Computed values

K<sub>2</sub>Ge<sub>3</sub>Te<sub>5</sub> (C2/m) was studied in r2SCAN shifted to the HSE06 gap + SOC, where its theoretical onset–gap separation (E<sub>onset</sub> − E<sub>gap</sub>) equals 0.12 eV and its E<sub>onset</sub> (direct absorption, α = 10/μm) equals 1.22 eV.
Within r2SCAN+rVV10 shifted to the HSE06 gap, Rb<sub>8</sub>Br<sub>3</sub>Cl<sub>4</sub> (C2/m) is found to have a theoretical onset–gap separation (E<sub>onset</sub> − E<sub>gap</sub>) of 0.24 eV, an E<sub>onset</sub> (direct absorption, α = 10/μm) of 0.97 eV, an α<sub>direct</sub> at λ = 589 nm of 9.0 per μm and an ideal PCE at 0.5 μm absorber thickness (direct transitions only) of 9.9 %.
Within r2SCAN+rVV10 shifted to the HSE06 gap, PaOBr (P2/m) is found to have a theoretical onset–gap separation (E<sub>onset</sub> − E<sub>gap</sub>) of 0.00 eV, an E<sub>onset</sub> (direct absorption, α = 10/μm) of 1.09 eV, an α<sub>direct</sub> at λ = 589 nm of 40 per μm and an ideal PCE at 0.5 μm absorber thickness (direct transitions only) of 31.9 %.
Within r2SCAN shifted to the HSE06 gap, Sr<sub>5</sub>NbN<sub>4</sub>F<sub>2</sub> (Amm2) is found to have a theoretical onset–gap separation (E<sub>onset</sub> − E<sub>gap</sub>) of 0.37 eV, an E<sub>onset</sub> (direct absorption, α = 10/μm) of 1.51 eV, an α<sub>direct</sub> at λ = 589 nm of 6.7 per μm and an ideal PCE at 0.5 μm absorber thickness (direct transitions only) of 21.5 %.